Computed values

## AuAgCl6 [No. 149], [0001]–[1-100] shear strain: +2.25%
r²SCAN results
remark: without LO-TO splitting
top optical phonon: 304 cm⁻¹

## Nb2S5 [No. 12]
PBEsol results
remark: without LO-TO splitting
top optical phonon: 509 cm⁻¹